Calculated properties

- (1 0 1)-oriented Y₂Ba₃O₆ surface (I4/mmm, No. 139), slab thickness = 8.5 Å: DFT (PBEsol) E_vac − E_CBM 1.34 eV